First-principles data

With r2SCAN+rVV10, we obtain for a shorted capacitor of monoclinic (P21/c) Hf0.5Zr0.5O2 (001) between RuAl(110) electrodes (8 cation planes thick, ordered alloy, clamped to the polar phase's lattice, twofold axis a along the polar phase's long axis, CsCl-type RuAl strained to fit the film, abrupt single-domain model, at the narrower of its two interfaces) (remark: not checked against measurements) a surface density of contacts between the film's Hf and the electrode's Ru of 7.6 per nm², a minimum distance between Hf in the film and Ru in the electrode of 2.66 Å, a mean contact distance d(Hf_film–Ru_electrode) of 3.10 Å, a surface density of contacts between the film's Hf and the electrode's Al of 5.0 per nm², a minimum distance between Hf in the film and Al in the electrode of 2.87 Å and a mean contact distance d(Hf_film–Al_electrode) of 3.00 Å.
Calculations on a Hf0.5Zr0.5O2(100) thin-film capacitor (tetragonal P42/nmc phase, Ru(0001) electrodes, short-circuited) (8 cation planes thick, ordered alloy, clamped to the polar phase's lattice, pseudocubic indices, fourfold axis in the plane along the polar phase's long axis, hcp Ru strained to fit the film, abrupt single-domain model, at the wider of its two interfaces) with r2SCAN+rVV10 (remark: not checked against measurements; the electrode is strained by up to 5.9%; the film reconstructed here) yield a surface density of contacts between the film's Hf and the electrode's Ru of 12.6 per nm², a minimum distance between Hf in the film and Ru in the electrode of 3.00 Å and a mean contact distance d(Hf_film–Ru_electrode) of 3.37 Å.